Simulation summary

- CoRuAs (space group F-43m): PET-OMat-S (machine-learned potential) v$_{L}$ (polycrystal) 5.218 km/s, polycrystalline transverse sound velocity 2.049 km/s, θ$_{D}$^el 283.4 K
- CaIn$_{2}$Se$_{4}$ (space group No. 111): DFT (r2SCAN) G$_{Hill}$ 6.73 GPa, E$_{Hill}$ 18.72 GPa, c$_{11}$ 38.07 GPa, c$_{12}$ 34.75 GPa, c$_{13}$ 19.53 GPa
- SrSiO$_{3}$ (space group No. 221): WC enthalpy of formation -2.88 eV per atom [lab value: SrSiO3 (C2/c): formation enthalpy -389.8 kcal/mol (298 K)]
- BaLa2SnO6 (space group R-3): DFT (LDA) calculated lowest direct band-gap energy E$_{dir}$ 4.071 eV
- Hf2CSe (space group P63/mmc), +2.4% biaxial strain in the (0001) plane: rev-vdW-DF2 density of states within about 0.2 eV of the Fermi energy 0.186 states/eV per atom
- Mn$_{3}$Sn (space group No. 223), in the unit cell of V$_{3}$Sn: mTASK magnetic moment per atom 2.90 μB/atom
- Li$_{4}$Nb$_{4}$SO$_{7}$ (space group No. 8), biaxially strained by +1.5% in the (001) plane: DFT (r2SCAN) calculated band gap 1.56 eV
- Nb$_{3}$TeSe (space group No. 63): r²SCAN+D3(BJ) atomic volume 21.0 Å³ per atom
- AgGa$_{2}$PSe$_{2}$ (space group No. 119), biaxially strained by +1% in the (001) plane: DFT (r2SCAN) calculated lowest direct band-gap energy E$_{dir}$ 0.673 eV
- SnGe$_{2}$SiO$_{8}$ (space group No. 65), +1.6% strain along [010], no Poisson relaxation: mBJ m$_{e}$* 0.32 m₀
- Cs$_{4}$CdIn$_{2}$Cl$_{12}$ (space group No. 166): PET-OMAD-S (machine-learned potential) atomic volume 29.3 Å³ per atom
- Mg2Ge (space group Pnma): MACE-MPA-0 (machine-learned potential) total-energy difference E − E_Fm$\bar{3}$m 60.41 meV/atom
- MgTi$_{4}$Ag$_{2}$Zn (space group No. 166): vdW-DF2 magnetic moment per atom 0.26 μB/atom
- CoPdNi (space group No. 44), biaxially strained by +0.8% in the (001) plane: DFT (PBEsol) density of states within about 0.2 eV of the Fermi energy 0.948 states/eV per atom, mean Fermi speed 3.132 10⁵ m/s, spin polarisation near the Fermi level -69.55 %, highest spin magnetic moment among all atomic sites 1.863 μ_B, E$_{MCA}$ (positive: easy axis, negative: easy plane) 0.009 meV/atom, magnetocrystalline anisotropy energy per unit volume (positive values favor an easy axis) 0.118 MJ/m³
- Zr3Ge2SiN8 (space group R3m): DFT (r2SCAN) atomic volume 11.7 Å³ per atom
- Lu3AlO6 (space group Cmc21), +3.6% biaxial strain in the (100) plane, other dimensions held: DFT (PBEsol) (remark: doubtful) harmonic mean of the directional hole effective masses 1.542 m₀
- Mg2CdZnO4 (space group Cmmm): DFT (r2SCAN) enthalpy of formation -2.14 eV per atom
- Pd$_{6}$NiBi (space group No. 123): PET-OMat-S (machine-learned potential) lowest optical phonon frequency at Γ (imaginary shown as negative) 67.25 1/cm
- PbMn$_{2}$Cl$_{6}$ (space group No. 162), uniaxially strained by -1% along [0001]: DFT (PBEsol) magnetic moment per atom 1.11 μB/atom
- Cs$_{2}$RbAgF$_{6}$ (space group No. 225), in the unit cell of Cs$_{2}$RbCuF$_{6}$: DFT (PBEsol) (remark: doubtful: a missing or small moment may come from starting with too little spin, or none) density of states within about 0.2 eV of the Fermi energy 0.884 states/eV per atom
- Sn$_{3}$In$_{2}$Se$_{6}$ (space group No. 162): SOGGA (remark: doubtful: it includes the strain energy of another functional's geometry) enthalpy of formation -0.41 eV per atom
- Y$_{2}$CuInO$_{5}$ (space group No. 156): LDA+U (remark: doubtful: the gap is so narrow that the bands may be crossed or inverted) calculated lowest direct band-gap energy E$_{dir}$ 0.057 eV
- Zr4RuCo (space group I422): DFT (PBEsol) (remark: doubtful: two programs disagree under PBEsol) optical constant k at λ = 589 nm 3.810
- Pd$_{3}$Pb$_{4}$ (space group No. 12): DFT (r2SCAN) density of states within about 0.2 eV of the Fermi energy 0.430 states/eV per atom
- BaCeGe$_{2}$ (space group No. 63): PET-OMat-S (machine-learned potential) atomic volume 29.6 Å³ per atom
- Ti5Mo4Cu (space group P4/mmm): DFT (r2SCAN) enthalpy of formation -0.06 eV per atom
- Ge$_{2}$MgSSe$_{2}$ (space group No. 164): DFT (r2SCAN) enthalpy of formation -0.55 eV per atom
- wurtzite ZnO (space group P63mc), +0.75% shear strain between [11-20] and [1-100]: TPSSh calculated band gap 1.71 eV [lab value: unstrained ZnO (P63mc): band gap 3.2 eV (300 K)]
- CoPtNi2Al4 (space group I4mm): HISS atomic volume 12.2 Å³ per atom
- Ta$_{4}$W$_{5}$ (space group No. 12): DFT (PBEsol) density of states within about 0.2 eV of the Fermi energy 0.589 states/eV per atom
- YRu2GaC (space group Cmcm): PET-OMat-S (machine-learned potential) (remark: without LO-TO splitting) highest Γ-point phonon frequency 882 1/cm
- AuNiCo$_{6}$In$_{4}$ (space group No. 156): MACE-MPA-0 (machine-learned potential) c$_{44}$ 25.48 GPa, Voigt-Reuss-Hill Poisson ratio ν$_{VRH}$ 0.402, v$_{L}$ (polycrystal) 3.993 km/s, polycrystalline transverse sound velocity 1.619 km/s, θ$_{D}$^el 222.7 K